DFT results

With r2SCAN+rVV10, we obtain for PbIn2Te2Se2 (Cccm) a calculated bandgap energy of 1.41 eV. With r2SCAN with the coupling to phonons, we obtain for ThPtAl (P-62m) a r2SCAN Sommerfeld coefficient of 2.83 mJ/(mol K²). Calculations on Ca2Pd2Sn (C2/c) with r2SCAN yield a r2SCAN plasma frequency of 3.46 eV, a line resistivity at 8 nm linewidth and 300 K (square cross-section, r2SCAN) of 42.5 μΩ-cm, a phonon-limited resistivity at 77 K from the Ziman formula (r2SCAN) of 8.12 μΩ-cm, a Drude mean free time of electrons at room temperature from the r2SCAN functional of 9.7 fs, a phonon-limited (1/ρ)(dρ/dT) at room temperature from r2SCAN of 0.349 % per K and a resistivity anisotropy ρ_max/ρ_min of 3.02. With r2SCAN, we obtain for the (010) face of CaPrSi3 (Cmcm) a surface energy per unit area of 0.57 J/m2. Calculations on SrMg2Zn4 (Immm) with r2SCAN yield a volume per atom of 20.9 Å³ per atom. With r2SCAN, we obtain for PuRuB4 (Cmmm) a site magnetic moment (max.) of 4.27 Bohr magnetons, a μ_0M of 0.00 T, an absolute value of the spin polarization at E_F of 0.00 % and an E(lowest non-FM order) − E(FM) of -46 meV per magnetic atom. With r2SCAN, we obtain for ErMn2Si2 (I4/mmm) a modulus of rigidity (G) of 90 GPa and a Young's modulus of 220 GPa. With r2SCAN+U, we obtain for Cu2NiO3 (Pmmn) a MFP above which phonons contribute half of κ_L at room temperature from the Boltzmann transport equation with r²SCAN+U of 104.4 nm and a four-phonon scattering fraction for heat-carrying modes at room temperature from the Boltzmann transport equation with r2SCAN+U of 5.7 %.